{"formula": "LuMnAl2", "sg": "Cmcm", "xc": "r²SCAN", "net spin moment [Bohr magnetons per atom]": 0.8}
{"formula": "Nb4Si3", "sg": "Cmcm, orthorhombic", "xc": "r²SCAN", "net spin moment [Bohr magnetons per atom]": 0.0}
{"formula": "MnBiSiO5", "sg": "C2/c, monoclinic", "xc": "HSE", "net spin moment [Bohr magnetons per atom]": 0.0}
{"formula": "TaInTl2S5", "sg": "P21/m, monoclinic", "xc": "r²SCAN", "net spin moment [Bohr magnetons per atom]": 0.0}
{"formula": "TaGa2O3", "sg": "Pm, monoclinic", "xc": "r²SCAN", "net spin moment [Bohr magnetons per atom]": 0.0}
{"formula": "V2LaBaO6", "sg": "P4/nmm, tetragonal", "xc": "HSE", "remark": "the magnetic order is undecided", "net spin moment [Bohr magnetons per atom]": 0.0}
{"formula": "TiGaPN4", "sg": "I-4, tetragonal", "xc": "r²SCAN", "net spin moment [Bohr magnetons per atom]": 0.0}
{"formula": "LuAl3O6", "sg": "C2/c", "xc": "r²SCAN", "net spin moment [Bohr magnetons per atom]": 0.0}
{"formula": "NbNi2O5", "sg": "P-1, triclinic", "xc": "r2SCAN+U", "net spin moment [Bohr magnetons per atom]": 0.0}
{"formula": "CuIn2Si2N5", "sg": "Cmc21", "xc": "r²SCAN", "net spin moment [Bohr magnetons per atom]": 0.0}
{"formula": "Ba2V2Se5", "sg": "C2/m", "xc": "r²SCAN", "net spin moment [Bohr magnetons per atom]": 0.0}
{"formula": "Sc2MnBaS5", "sg": "P21/m, monoclinic", "xc": "r2SCAN+U+rVV10", "net spin moment [Bohr magnetons per atom]": 0.0}